Computed values

SevenNet-0 (machine-learned potential) run on (110)-oriented Ni4 Sc5 Zn1 surface in P4/mmm, 6.7 Å film finished: E_surf = 1.18 J m⁻²
PET-OMat-S (machine-learned potential) run on MgScCu2Ga2 in P-3m1 (remark: without LO-TO splitting) finished: highest optical phonon frequency at Γ = 291 cm-1
TASK run on L21 NbRu2Al, Li dopant on a Nb site, 25% Li finished: density of states within about 0.4 eV of the Fermi energy = 0.551 states/eV per atom
MACE-MPA-0 (machine-learned potential) run on Al4 Cu3 In1 Ni2 in Cm finished: formation enthalpy = -0.26 eV atom⁻¹
HSE06 run on HfTe3 in P21/m, Na substituting for Hf, 1 in 8 (remark: doubtful: it includes the strain energy of another functional's geometry) finished: energy of substitution = 2.92 eV
HSE06 run on Zr3AlC2 MAX phase, Pb dopant on a Zr site (6-fold site), 1 in 18 finished: energy of substitution = 8.18 eV
vdW-DF2 run on N1 P2 W3 in P-62c (remark: doubtful: it includes the strain energy of another functional's geometry) finished: ΔE_mix vs. P-6m2 WN and P-6m2 WP = 198.1 meV per atom
r2SCAN run on (10-10)-oriented Bi1 Na3 Sb2 Sr3 surface in P-62m, 7.1 Å film finished: electron affinity = 2.49 eV
SG4 run on Ag1 Nb6 Pt1 in Pm-3, Au dopant on an Ag site, 1 in 4 finished: density of states within about 0.4 eV of the Fermi energy = 1.059 states/eV per atom
HSEsol run on (100)-oriented Be1 Cd3 S4 surface in I-42m, 14.0 Å film finished: calculated min. direct gap = 1.603 eV
r2SCAN run on Cu1 In4 Pd1 in P4/mmm finished: calculated E_gap = 0.00 eV
r2SCAN run on Ga2 In3 P2 Sb3 in Cm, neutral Ga-on-P antisite defect (next to 4 In), 30-atom cell, from the pure elements finished: E_f = 1.86 eV
HSE06 run on (100)-oriented Fe1 Rh3 Sc4 surface in I4/mmm, 6.7 Å film finished: calculated E_gap = 0.00 eV
MS-PBEl run on Ca2 Cu1 Mg2, (11-20) slab, about 8 Å thick (on the ordered crystal's own axes) finished: electron work function = 3.23 eV
r2SCAN run on (11-20)-oriented F6 Mn1 Ni1 surface in R-3, 9.9 Å film finished: maximum local spin moment = 2.829 μ_B
WC run on CdZnO2 in Cmc21, (010) surface, 12.6 Å film finished: IP = 5.15 eV
HSE12s run on S7 Se1 Ta2 W2 in Cm, Sb dopant on a S site (site 7 of 7), 1 in 21 finished: density of states within about 0.4 eV of the Fermi energy = 0.241 states/eV per atom
r²SCAN0 run on Hg8 S1 Te7 in Fmm2, neutral interstitial Hg, 32-atom cell finished: calculated largest gap near EF = 1.140 eV, calculated electronic gap between occupied and empty levels = 1.140 eV
r2SCAN run on N2 Zr5 in P-1, neutral O at an interstitial site, 28-atom cell finished: largest displacement magnitude among host-lattice atoms = 0.138 Å
r2SCAN run on C8 Mo1 Nb1 Zr6 in C2/m, S dopant on a C site (site 2 of 4), 1 in 24 (remark: doubtful: the cell's symmetry or starting geometry may have kept it from a lower structure) finished: c lattice constant = 21.53 Å, atomic volume change ΔΩ/Ω0 = 1.563 %
HSE06 run on BaMgAu2Zn, (100) film, about 9 Å thick, with Ag for the outermost Au finished: electron work function = 3.28 eV
BEEF-vdW run on InSb-I, Ti dopant on an In site, 1 in 16 (remark: doubtful) finished: energy of substitution = 0.72 eV
HSE06 run on Fe1 Sn1, (10-11) slab, about 8 Å thick, with Ge for the outermost Sn finished: magnetic moment per atom = 1.34 Bohr magnetons per atom
HSE06 run on Ti2GeO6 in P42/mnm finished: cell volume per atom = 10.0 A^3/atom
LDA run on Al1 N1 in P42/mnm, Sc dopant on an Al site, 1 in 32 (remark: doubtful: it includes the strain energy of another functional's geometry) finished: energy of substitution = -0.02 eV
PBEsol run on (010)-oriented H1 K1 O1 surface in P21/c, 5.9 Å film finished: E_surf = 0.37 J m⁻²
PET-OMAD-S (machine-learned potential) run on (010)-oriented Ga1 La2 Rh1 surface in P21/m, 3.9 Å film finished: E_surf = 0.89 J m⁻²
PBEsol run on RhPd5 in Cmmm, (010) surface, 11.6 Å film finished: electron work function = 5.18 eV
HSE06 run on Ga2 Pt3 Sr1 in P6/mmm, neutral Sr-on-Ga antisite defect, 36-atom cell, from the pure elements (remark: doubtful: it includes the strain energy of another functional's geometry) finished: E_f = 3.19 eV
HISS run on Mg4Pt4Zn3In in P-43m (remark: doubtful) finished: density of states within about 0.4 eV of the Fermi energy = 0.335 states/eV per atom, ΔE_mix vs. F-43m MgPtIn and F-43m MgPtZn = 20.26 meV per atom
r2SCAN run on PuO2 in Fm-3m, neutral O vacancy, 24-atom cell (remark: doubtful) finished: density of states within about 0.4 eV of the Fermi energy = 0.534 states/eV per atom, spin polarisation of the electronic states near the Fermi level = 100 %
PBEsol run on V3Ru4Ni in I4/mmm, (100) surface, 10.5 Å film finished: density of states within about 0.2 eV of the Fermi energy = 1.049 states/eV per atom